[r2SCAN+rVV10 with HSE06 band edges] cubic Rb2Se(111) with a hexagonal Sc2O2S(0001) overlayer: valence band offset (film relative to the substrate) = -0.743 eV, conduction band offset (film relative to the substrate) = -0.131 eV
[r2SCAN+rVV10] SiO2(101) [P41212] grown on rhombohedral MoS2(0001): ideal work of separation = 0.106 J/m^2, minimum interfacial distance = 1.60 angstrom, interfacial dipole energy = 0.650 eV